Simulation summary

KAuS3 [C2/c], Cs substituting for K, 1 in 6 / optB88-vdW / theoretical widest gap near the Fermi level 1.789 eV / theoretical gap between filled and empty levels 1.789 eV
Ga3AlPAs3 [P3m1, #156] / r2SCAN+D3(BJ)-ATM / theoretical widest gap near the Fermi level 1.312 eV / theoretical gap between filled and empty levels 1.312 eV
CsAcS2 [R-3m, #166] / DFT (LDA) / theoretical widest gap near the Fermi level 2.468 eV / theoretical gap between filled and empty levels 2.468 eV
calcium pyroniobate (Ca2Nb2O7) [C2/m, #12] / DD-r2SCANH / theoretical widest gap near the Fermi level 7.248 eV / theoretical gap between filled and empty levels 7.248 eV; vs lab value: Ca2Nb2O7 (phase not stated): band gap = 4.3 eV (powder)
Ba6Ni5O15 [R32, #155], neutral V_Ni center (site 2 of 3), periodic cell with 26 atoms / CAM-B3LYP (remark: doubtful: the cells may be in different spin or electronic states, so their differences needn't come from the stated change) / theoretical widest gap near the Fermi level 2.925 eV / theoretical gap between filled and empty levels 2.925 eV / largest spin moment on one atom 0.543 μB
NaYCoWO6 [P21] / DFT (r2SCAN) (remark: doubtful) / theoretical widest gap near the Fermi level 1.098 eV / theoretical gap between filled and empty levels 1.098 eV
Mg25Mn2Se27 [R3m, #160], long dopant–dopant distance / DFT (r2SCAN) / theoretical widest gap near the Fermi level 2.784 eV / theoretical gap between filled and empty levels 2.784 eV
Rb3MnH5 [I4/mcm, #140], Co_Mn center, substituted fraction x = 1/4 / DD-RSH-CAM (remark: not the ground state) / theoretical widest gap near the Fermi level 5.307 eV / theoretical gap between filled and empty levels 5.307 eV / net spin moment of the cell 18 μB / largest spin moment on one atom 3.977 μB
KNa2BO3 [Pmmn, #59], Ag_Na center, substituted fraction x = 1/8 / HISS / theoretical widest gap near the Fermi level 4.810 eV / theoretical gap between filled and empty levels 4.810 eV
CaZrTeO6 [P312, #149], N_O center, substituted fraction x = 1/18 / HISS / theoretical widest gap near the Fermi level 4.131 eV / theoretical gap between filled and empty levels 4.131 eV / net spin moment of the cell 1 μB / largest spin moment on one atom 0.738 μB
chalcopyrite AgGaS2 [I-42d] / mBJ / theoretical widest gap near the Fermi level 2.293 eV / theoretical gap between filled and empty levels 2.293 eV; vs lab value: band gap = 2.73 eV
Hg2Zn5Se7 [Imm2, #44] / hybrid DFT (HSE06) / theoretical widest gap near the Fermi level 1.392 eV / theoretical gap between filled and empty levels 1.392 eV